First-principles data

YNiIn2 (001) surface (Cmcm, no. 63), 10.9-Å-thick slab
functional: r2SCAN
mean nearest-neighbour distance: 2.733 Å
film thickness t from the outermost nuclear positions: 10.17 Å
shortest interatomic distance: 2.623 Å

Cu4Al, film, in (110) orientation,, ~12 Å slab cut parallel to {210} of the cubic parent structure, with Ir occupying the outermost Cu sites
functional: PBEsol
mean nearest-neighbour distance: 2.479 Å
thickness t measured between outermost atomic centres: 11.08 Å
nearest-neighbor distance between a substituted site and the rest of the film: 2.417 Å